Simulation summary

gas-phase reaction WCl4(NH2)2 → WCl3(NH2)2 + Cl; a collision-limit estimate on r²SCAN-D4//PBE0-D3(BJ) (remark: not checked against measurements); log10 of the upper limit to the high-pressure-limit rate constant (s⁻¹) at 200 °C -8.1; log10 of the upper limit to the high-pressure-limit rate constant (s⁻¹) at 300 °C -3.6; log10 of the upper limit to the high-pressure-limit rate constant (s⁻¹) at 400 °C -0.4
gas-phase reaction GeMe3(iPr-amd) → GeMe3 + iPr-amd, iPr-amd: N,N'-diisopropylacetamidinato; a collision-limit estimate on ωB97M-V//PBE0-D3(BJ) (remark: not checked against measurements); log10 of the upper limit to the high-pressure-limit rate constant (s⁻¹) at 200 °C -14.4; log10 of the upper limit to the high-pressure-limit rate constant (s⁻¹) at 300 °C -8.2; log10 of the upper limit to the high-pressure-limit rate constant (s⁻¹) at 400 °C -3.9
the gas-phase reaction Sc(guan)3 → Sc(guan)2 + guan, guan: N,N'-diisopropyl-2-dimethylamidoguanidinato; a collision-limit estimate on ωB97M-V//PBE0-D3(BJ) (remark: not checked against measurements; the functionals disagree widely); log10 of the upper limit to the high-pressure-limit rate constant (s⁻¹) at 200 °C -29.3; log10 of the upper limit to the high-pressure-limit rate constant (s⁻¹) at 300 °C -20.1; log10 of the upper limit to the high-pressure-limit rate constant (s⁻¹) at 400 °C -13.6
gas-phase reaction [Li(OH)]2 → 2 Li(OH); a collision-limit estimate on ωB97M-V//PBE0-D3(BJ) (remark: not checked against measurements); log10 of the upper limit to the high-pressure-limit rate constant (s⁻¹) at 200 °C -10.9; log10 of the upper limit to the high-pressure-limit rate constant (s⁻¹) at 300 °C -6.0; log10 of the upper limit to the high-pressure-limit rate constant (s⁻¹) at 400 °C -2.6
gas-phase reaction ScCl2(OEt) → ScCl2 + OEt; a collision-limit estimate on r²SCAN-D4//PBE0-D3(BJ) (remark: not checked against measurements); log10 of the upper limit to the high-pressure-limit rate constant (s⁻¹) at 200 °C -33.5; log10 of the upper limit to the high-pressure-limit rate constant (s⁻¹) at 300 °C -24.3; log10 of the upper limit to the high-pressure-limit rate constant (s⁻¹) at 400 °C -17.9
gas-phase reaction Pd(Me-amd)2 → Pd(Me-amd) + Me-amd, Me-amd: N,N'-dimethylacetamidinato; a collision-limit estimate on PBE0-D3(BJ) (remark: not checked against measurements); log10 of the upper limit to the high-pressure-limit rate constant (s⁻¹) at 200 °C -14.4; log10 of the upper limit to the high-pressure-limit rate constant (s⁻¹) at 300 °C -8.1; log10 of the upper limit to the high-pressure-limit rate constant (s⁻¹) at 400 °C -3.6
the gas-phase reaction Ta(NEt2)5 → Ta(NEt2)4 + NEt2; a collision-limit estimate on PBE0-D3(BJ) (remark: not checked against measurements); log10 of the upper limit to the high-pressure-limit rate constant (s⁻¹) at 200 °C -3.8; log10 of the upper limit to the high-pressure-limit rate constant (s⁻¹) at 300 °C 0.6; log10 of the upper limit to the high-pressure-limit rate constant (s⁻¹) at 400 °C 3.7
gas-phase reaction P(NMe2) → P + NMe2; a collision-limit estimate on ωB97M-V//PBE0-D3(BJ) (remark: not checked against measurements); log10 of the upper limit to the high-pressure-limit rate constant (s⁻¹) at 200 °C -15.2; log10 of the upper limit to the high-pressure-limit rate constant (s⁻¹) at 300 °C -9.5; log10 of the upper limit to the high-pressure-limit rate constant (s⁻¹) at 400 °C -5.6